## Cu3Au13 [#38], neutral V_Au (site 2 of 7), 32-atom cell, Au-rich
r2SCAN meta-GGA results
formation enthalpy: 0.4 eV

## Hf3Ta3NbC7 [P1], neutral Nb-on-Hf antisite (site 1 of 3), 28-atom cell, from the pure elements
GGA-PBEsol results
remark: doubtful: it relaxed to a cell whose proportions differ from the given one's by over 8%
formation enthalpy: 0.9 eV

## Ir4CaSi2 [#136], neutral Ir_Ca, 28-atom cell, from the pure elements
rev-vdW-DF2 results
remark: doubtful: it includes the strain energy of another functional's geometry
formation enthalpy: 4.3 eV

## body-centered cubic elemental sodium, neutral C_i, 32-atom cell, from the pure elements
SOGGA results
remark: doubtful: it includes the strain energy of another functional's geometry
formation enthalpy: 4.1 eV

## Ni3Pd3Fe5Mn [#8], neutral Mn_Ni (site 2 of 3), 36-atom cell, from the pure elements
MACE-MPA-0 (machine-learned potential) results
formation enthalpy: 0.6 eV

## MoTi2C2Si [#156], neutral V_Si (12-fold site), 48-atom cell, from the pure elements
HSE06 hybrid DFT results
remark: doubtful: it includes the strain energy of another functional's geometry
formation enthalpy: 2.0 eV

## MoBr4 [C2/m], neutral Br vacancy (site 1 of 3), 30-atom cell, Mo-rich
rVV10 results
remark: doubtful
formation enthalpy: 2.0 eV

## RuIr6Ga [P4/mmm], neutral Ru vacancy, 32-atom cell, from the pure elements
GGA-PBEsol results
formation enthalpy: 2.9 eV

## Zn2Sn3MgO6 [#8], neutral Mg_Zn (site 1 of 2), 24-atom cell, from the pure elements
DFT-LDA results
remark: doubtful: it includes the strain energy of another functional's geometry
formation enthalpy: -2.3 eV

## AlIn5Sb6 [#115], neutral V_In (site 1 of 3), 24-atom cell, from the pure elements
DFT-LDA results
remark: doubtful: it includes the strain energy of another functional's geometry
formation enthalpy: 2.7 eV

## ordered Cu3In0.5Ga0.5 [#187], neutral V_Cu (site 1 of 2), 24-atom cell, from the pure elements
HSE06 hybrid DFT results
remark: doubtful: it includes the strain energy of another functional's geometry
formation enthalpy: 0.7 eV

## Bi2AuPd3Sb6 [#148], neutral V_Bi, 48-atom cell, from the pure elements
optB88-vdW results
remark: doubtful: it includes the strain energy of another functional's geometry
formation enthalpy: 0.6 eV

## Au2PtIrBa6 [#146], neutral Pt_i, 30-atom cell, from the pure elements
r2SCAN+D3(BJ)-ATM+SOC results
remark: doubtful: it includes the strain energy of another functional's geometry
formation enthalpy: -1.1 eV

## AgI (silver(I) iodide) [#186], neutral V_Ag (site 2 of 2), 32-atom cell, I-rich
r2SCAN+D3(BJ)-ATM results
remark: doubtful: it includes the strain energy of another functional's geometry
formation enthalpy: 0.0 eV

## Ba2SiS4 (barium orthothiosilicate) [#11], neutral V_Ba (11-fold site), 28-atom cell, from the pure elements
MACE-MPA-0 (machine-learned potential) results
formation enthalpy: 5.9 eV

## Mg2InVO6 [R3], neutral V-on-In antisite, 40-atom cell, from the pure elements
DFT-LDA results
remark: doubtful: it includes the strain energy of another functional's geometry
formation enthalpy: -2.2 eV